Simulation summary

According to B3LYP-D4/C-PCM, the intermediate in the aqueous cleavage of the Si-O bond of Si(OH)2-O in the ring Si(OH)2O(SiH2O) (a cluster model of strained SiO2) by H3PO4 with H3O⁺ (3 further explicit waters, etchant at 1 mol/L, its parts already together, associative path; at this point: adduct) has a Si-O distance (bond to the leaving group) of 1.719 Å.
At the B3LYP-D4/C-PCM level, the first transition state in the aqueous cleavage of the Si-O bond of Si(OSiH3)2(SiH3)-OSiH3 (a cluster model of silicon's native oxide) by H3PO4 (3 further explicit waters, etchant at 1 mol/L, associative path; at this point: Si-O forms) shows a Si-O distance (bond to the leaving group) of 1.703 Å, a magnitude of the imaginary frequency of 68 cm-1, a Si-O distance (forming bond) of 2.157 Å and an angle between the forming bond and the bond to the leaving group of 179 degrees.
At the ωB97X-V level, an intermediate of the gas-phase ligand exchange MoO2(acac)2 + SiH3N(CH3)2 → MoO2(N(CH3)2)(acac) + SiH3OC(CH3)(CHC(CH3)(O)) (singlet, with both the old and the new bonds; acac: acetylacetonate) shows a Si-O distance (bond that the reaction forms) of 1.86 Å and a Si-O Mayer bond order (bond that the reaction forms) of 0.76.
At the ωB97X-V level, the transition state of the gas-phase reaction MoO2(acac)2 + SiH(NH2)3 → MoH(O)2(acac) + Si(NH2)3(OC(CH3)(CHC(O)(CH3))) (singlet path; second reactant: a molecular model of a hydride on nitride; surface modeled: silicon nitride; acac: acetylacetonate) shows a Si-O distance (forming bond) of 2.14 Å and a Si-O Mayer bond order (forming bond) of 0.33.
At the B3LYP-D4/C-PCM level, the fifth transition state in the aqueous cleavage of the Si-O bond of SiF3-OSiH3 (a cluster model of SiO2) by H3PO4 (4 further explicit waters, etchant at 1 mol/L, associative path; at this point: Si-O breaks) shows a Si-O distance (bond to the leaving group) of 2.229 Å and a magnitude of the imaginary frequency of 59 cm-1.
According to B3LYP-D4/C-PCM, the fourth transition state in the aqueous cleavage of the Si-O bond of SiF3-OSi(OH)3 (a cluster model of SiO2) by water (2 further explicit waters, in pure water, associative path; at this point: Si-O breaks) has a Si-O distance (bond to the leaving group) of 2.167 Å and a magnitude of the imaginary frequency of 111 cm-1.
According to B3LYP-D4/C-PCM, the third intermediate in the aqueous cleavage of the Si-O bond of Si(NH2)2(OH)-OSiH3 (a cluster model of silicon oxynitride) by F⁻ with NH4⁺ (3 further explicit waters, etchant at 1 mol/L, its parts already together, associative path; at this point: adduct) has a Si-O distance (bond to the leaving group) of 1.731 Å, a Si-F distance (new bond) of 1.761 Å and an angle between the new bond and the bond to the leaving group of 178 degrees.
According to B3LYP-D4/C-PCM, the fifth transition state in the aqueous cleavage of the Si-O bond of SiF3-OAl(OH)3⁻ (a cluster model of a silicate of Al) by HF with H3O⁺ (3 further explicit waters, etchant at 1 mol/L, its parts already together, associative path; at this point: Si-O breaks) has a Si-O distance (bond to the leaving group) of 2.934 Å and a magnitude of the imaginary frequency of 71 cm-1.
At the B3LYP-D4/C-PCM level, Int-2 in the breaking of the silicon–oxygen bond of Si(OSiH3)(OH)F–OSiH3 (cluster model for SiO2) by aqueous HF2⁻ with NH4⁺ (3 further explicit waters, etchant at 1 mol/L, its parts already together, associative path; at this point: adduct) shows a Si-O distance (bond to the leaving group) of 1.881 Å.
At the ωB97X-D3(BJ) level, the reaction of SiH3N(CH3)2 with H2O2 to form SiH3OOH and HN(CH3)2 in the gas phase shows a Si-O distance (new bond in the first product) of 1.68 Å, a Si-O Mayer bond order (new bond in the first product) of 1.11, a Hirshfeld charge on the Si in the first product of 0.38 e, a H-N distance (new bond in the second product) of 1.01 Å and a H-N Mayer bond order (new bond in the second product) of 0.98.
At the B3LYP-D4/C-PCM level, the third intermediate in the aqueous cleavage of the Si-O bond of SiF3-OSn(OH)3 (a cluster model of a silicate of Sn) by F⁻ (3 further explicit waters, etchant at 1 mol/L, associative path; at this point: adduct) shows a Si-O distance (bond to the leaving group) of 1.817 Å.
At the B3LYP-D4/C-PCM level, the second transition state in the aqueous cleavage of the Si-O bond of SiF-O at a corner of the prism Si6O9, on the edge between its two triangles, whose other corners bear H (a cluster model of SiO2) by H3PO4 (3 further explicit waters, etchant at 1 mol/L, associative path; at this point: Si-O forms and H transfer) shows a Si-O distance (bond to the leaving group) of 1.674 Å, a magnitude of the imaginary frequency of 124 cm-1, a Si-O distance (forming bond) of 3.223 Å and an angle between the forming bond and the bond to the leaving group of 172 degrees.